First-principles data

- HfFe₄Co (No. 216): PBEsol E_f -0.13 eV per atom
- Mg₃NbAu₄ (No. 123): LDA E_f -0.49 eV per atom
- Ag₄Ga₄Se₇Te (No. 156): rev-vdW-DF2 E_f -0.06 eV per atom
- Sc₈AsP₃Sb₄ (No. 139): BEEF-vdW (remark: doubtful: it includes the strain energy of another functional's geometry) E_f -1.06 eV per atom
- CrRePt₆ (No. 123): LDA E_f -0.05 eV per atom
- MgCd5S6 (C222): BEEF-vdW E_f -0.83 eV per atom
- Pb₇Se₆Te (No. 160): vdW-DF (remark: doubtful: it includes the strain energy of another functional's geometry) E_f -0.44 eV per atom
- Mg₂SnTe₄ (No. 121): r2SCAN E_f -0.65 eV per atom